Computed values

1. a free-standing (001) film of 6 cation layers cut from polar orthorhombic (Pca21) ZrO2, polar axis c, at -3% biaxial strain, with 1 × (OH⁻ added on the positive face and H⁺ added on the negative face) per 25 Å² cell: LDA on r2SCAN+rVV10 geometries (remark: not checked against measurements; rough, as the bare film leaves this phase) E(products) − E(reactants) per pair of charges put on the faces when the bare slab takes up H2O -1.180 eV
2. freestanding (011)-oriented Hf0.5Zr0.5O2 thin film 8 cation layers thick, cut from the ferroelectric orthorhombic Pca2_1 phase, 2 H2O adsorbed for every 37 Å² of each face, alternately stacked Hf and Zr planes, polar direction parallel to c: LDA on r2SCAN+rVV10 geometries (remark: the same calculation in r2SCAN+rVV10 missed its lab check; includes the effect of the field from its faces' net charge; it may have no barrier to the lower form; rough, as the bare film leaves this phase; only metastable) total-energy change on adsorption per H2O added to the pristine slab (negative if stabilizing) -1.516 eV
3. freestanding (001)-oriented HfO2 thin film 6 cation layers thick, cut from the ferroelectric orthorhombic Pca2_1 phase, c as the polar axis, each termination takes up 1 H2O per cell of area 26 Å², terminations named for their as-cleaved polarity: LDA on r2SCAN+rVV10 geometries (remark: the same calculation in r2SCAN+rVV10 missed its lab check; the film left that phase as it relaxed, and what it became depends on the search; rough, as the bare film leaves this phase) total-energy change on adsorption per H2O added to the pristine slab (negative if stabilizing) -2.012 eV